Calculated properties

Q: What does PET-OMat-S+D3(BJ) (machine-learned potential) give for a neutral Se vacancy (next to 3 Hf) in Hf2SnSe6 (C2/m) (27-atom cell, from the pure elements)?
A: The defect formation enthalpy ΔHf is 2.41 eV.

Q: What does PBEsol give for V(Cs)[0] in Na2CsSbSe4 (I-42m, No. 121) (32-atom host supercell, chemical potentials taken from the elemental phases)?
A: The defect formation enthalpy ΔHf is 3.94 eV.

Task: estimate the PET-OMAD-S (machine-learned potential) result for V(In)[0] in InRh2Mg (P4/mmm, No. 123) (32-atom host supercell, chemical potentials taken from the elemental phases).
Answer: defect formation enthalpy ΔHf 3.94 eV

Task: estimate the PBEsol result for La(i)[0] in ScY3La12 (P4/mmm, No. 123) (32-atom host supercell, chemical potentials taken from the elemental phases).
Answer: defect formation enthalpy ΔHf 1.63 eV

Task: estimate the HSE06 result for a neutral Sb vacancy (site 2 of 2) in In3NPSb (Cm) (36-atom cell, from the pure elements) (remark: doubtful: it includes the strain energy of another functional's geometry).
Answer: defect formation enthalpy ΔHf 0.82 eV

Task: estimate the HSE06 result for Y(Al)[0] (11-fold site) in Al5RhY (P4/mmm, No. 123) (56-atom host supercell, chemical potentials taken from the elemental phases) (remark: doubtful: it includes the strain energy of another functional's geometry).
Answer: defect formation enthalpy ΔHf 1.56 eV

Q: What does PBEsol give for Mg(Hf)[0] in TaHf2Mg3N6 (C2/m, No. 12) (36-atom host supercell, chemical potentials taken from the elemental phases)?
A: The defect formation enthalpy ΔHf is 1.49 eV.

Q: What does HSE06 give for V(Zn)[0] (site 1 of 4) in Ga4Zn7Ag (P-3m1, No. 164) (48-atom host supercell, chemical potentials taken from the elemental phases) (remark: doubtful: it includes the strain energy of another functional's geometry)?
A: The defect formation enthalpy ΔHf is 0.28 eV.

Q: What does HSE06 give for V(Rh)[0] in CuRh3Y2 (R-3m, No. 166) (24-atom host supercell, chemical potentials taken from the elemental phases) (remark: doubtful: it includes the strain energy of another functional's geometry)?
A: The defect formation enthalpy ΔHf is 2.26 eV.

Task: estimate the r2SCAN+D3(BJ)-ATM result for Te(Y)[0] (next to 3 In, 2 Te and 10 Y) in In3Y10Te3 (P-62m, No. 189) (32-atom host supercell, chemical potentials taken from the elemental phases).
Answer: defect formation enthalpy ΔHf 0.86 eV

Task: estimate the PET-OMat-S (machine-learned potential) result for P(Al)[0] in AlGa2InP4 (P3m1, No. 156) (32-atom host supercell, chemical potentials taken from the elemental phases).
Answer: defect formation enthalpy ΔHf 2.58 eV

Q: What does PET-OMat-S (machine-learned potential) give for H(i)[0] in BeSrAsH (P3m1, No. 156) (36-atom host supercell, chemical potentials taken from the elemental phases)?
A: The defect formation enthalpy ΔHf is 0.96 eV.

Q: What does r2SCAN+SOC give for Sb(Sc)[0] in ScSrSb (I4/mmm, No. 139) (30-atom host supercell, chemical potentials taken from the elemental phases) (remark: doubtful: it includes the strain energy of another functional's geometry)?
A: The defect formation enthalpy ΔHf is -0.39 eV.

Q: What does r2SCAN+rVV10+SOC give for V(S)[0] in a sheet of Nb2CSSe (35-atom host supercell, chemical potentials taken from the elemental phases)?
A: The defect formation enthalpy ΔHf is 2.40 eV.

Task: estimate the r2SCAN result for V(B)[0] in CuScB (Cmcm, No. 63) (30-atom host supercell, chemical potentials taken from the elemental phases).
Answer: defect formation enthalpy ΔHf 2.65 eV

Q: What does r2SCAN give for V(Sr)[0] (site 1 of 2) in Fe2TiSr3O9 (P-3m1, No. 164) (45-atom host supercell, chemical potentials taken from the elemental phases)?
A: The defect formation enthalpy ΔHf is 8.93 eV.

Q: What does HSE06 give for a neutral La-on-Mg antisite in SrMgLaIn (F-43m) (32-atom cell, from the pure elements) (remark: doubtful: it includes the strain energy of another functional's geometry)?
A: The defect formation enthalpy ΔHf is 1.05 eV.

Q: What does r2SCAN+SOC give for V(Au)[0] in Heusler InAu2Zr (Fm-3m, No. 225) (32-atom host supercell, chemical potentials taken from the elemental phases) (remark: doubtful: it includes the strain energy of another functional's geometry)?
A: The defect formation enthalpy ΔHf is 0.67 eV.

Q: What does HSE06 give for V(Ti)[0] (4-fold site) in Ni4Ti5P4 (P-1, No. 2) (26-atom host supercell, chemical potentials taken from the elemental phases) (remark: doubtful: it includes the strain energy of another functional's geometry)?
A: The defect formation enthalpy ΔHf is 3.54 eV.

Task: estimate the HSE06 result for V(Au)[0] in ZnAuCa4 (P4/mmm, No. 123) (24-atom host supercell, chemical potentials taken from the elemental phases) (remark: doubtful: it includes the strain energy of another functional's geometry).
Answer: defect formation enthalpy ΔHf 1.72 eV

Q: What does r2SCAN give for a neutral Ag-on-Pt antisite (next to 2 Ag, 2 Hf and 8 Pt) in HfPt6Ag (P4/mmm) (32-atom cell, from the pure elements)?
A: The defect formation enthalpy ΔHf is 0.57 eV.

Q: What does HSE06 give for V(Sn)[0] (7-fold site) in Sn7Rh3 (Im-3m, No. 229) (40-atom cell, Sn-rich growth conditions) (remark: doubtful: it includes the strain energy of another functional's geometry)?
A: The defect formation enthalpy ΔHf is 0.59 eV.

Task: estimate the LDA result for Al(Ti)[0] in Al4Ti2Sc (I4/mmm, No. 139) (28-atom host supercell, chemical potentials taken from the elemental phases) (remark: doubtful: it includes the strain energy of another functional's geometry).
Answer: defect formation enthalpy ΔHf 0.51 eV

Q: What does r2SCAN give for a neutral Ta vacancy in TaW6Al (P4/mmm) (32-atom cell, from the pure elements)?
A: The defect formation enthalpy ΔHf is 4.04 eV.

Task: estimate the mBEEF result for V(Pt)[0] in Pd4PtNb (Cmmm, No. 65) (36-atom host supercell, chemical potentials taken from the elemental phases) (remark: doubtful: it includes the strain energy of another functional's geometry).
Answer: defect formation enthalpy ΔHf 1.83 eV

Q: What does r2SCAN give for V(As)[0] (next to 2 Al and 2 In) in Al2In3P2As3 (Imm2, No. 44) (30-atom host supercell, chemical potentials taken from the elemental phases)?
A: The defect formation enthalpy ΔHf is 3.51 eV.

Task: estimate the vdW-DF3-opt1 result for V(Cd)[0] (site 2 of 2) in Zn2HgCd2S5 (Cm, No. 8) (30-atom host supercell, chemical potentials taken from the elemental phases) (remark: doubtful: it includes the strain energy of another functional's geometry).
Answer: defect formation enthalpy ΔHf 3.67 eV

Task: estimate the HSE06 result for Ta(Ir)[0] (next to 10 Ir and 2 Ta) in Ir7Ta (Fm-3m, No. 225) (32-atom cell, Ir-rich growth conditions) (remark: doubtful: it includes the strain energy of another functional's geometry).
Answer: defect formation enthalpy ΔHf 1.98 eV

Q: What does r2SCAN give for a neutral P-on-Se antisite in ScZrPSe (R3m) (52-atom cell, from the pure elements)?
A: The defect formation enthalpy ΔHf is 0.52 eV.

Task: estimate the SG4 result for V(Pd)[0] in Pd3Sr2Ge (R-3m, No. 166) (24-atom host supercell, chemical potentials taken from the elemental phases).
Answer: defect formation enthalpy ΔHf 1.71 eV

Q: What does PET-OMat-S (machine-learned potential) give for V(Pd)[0] in Pd2Sr3As3 (P2_1/m, No. 11) (32-atom host supercell, chemical potentials taken from the elemental phases)?
A: The defect formation enthalpy ΔHf is 0.92 eV.

Task: estimate the PBEsol result for In(Au)[0] (site 1 of 3) in Al3InAu4Ca2 (P-4m2, No. 115) (30-atom host supercell, chemical potentials taken from the elemental phases).
Answer: defect formation enthalpy ΔHf 0.98 eV